Calculated properties

We ran DFT (r2SCAN) on the 99Ru Mössbauer resonance in V4Ru4Pt5 (#87) and found that its isomer shift against Ru metal (Ru) is -0.08 mm/s, its quadrupole coupling (Ru) is 0.17 mm/s, its field gradient Vzz (Ru) is 2.18 ×10²¹ V/m² and its field gradient's asymmetry (Ru) is 0.72.
We ran r2SCAN+rVV10 on the 99Ru Mössbauer resonance in Y6RuI10 (#2) and found that its isomer shift against Ru metal (Ru) is 0.51 mm/s, its quadrupole coupling (Ru) is 3.11 mm/s, its field gradient Vzz (Ru) is 40.1 ×10²¹ V/m² and its field gradient's asymmetry (Ru) is 0.04.